First-principles data

r2SCAN meta-GGA predicts that AgCu8 (I4/mmm) (+2.4% biaxial strain in the (001) plane) has a lowest zone-center optical phonon frequency (negative if imaginary) of 66.11 cm⁻¹.
r2SCAN meta-GGA predicts that CaMgZn (I4mm) has an enthalpy of formation of -0.14 eV/atom.